Computed values

Q: What does LAK give for SnPb3SSe2Te [Pmmm] (remark: doubtful: the cell and its end members may not have kept one structure)?
A: The energy relative to the composition-weighted average of Pb₄SSe₂Te and Sn₄SSe₂Te in their Pmmm forms is -2.806 meV/atom.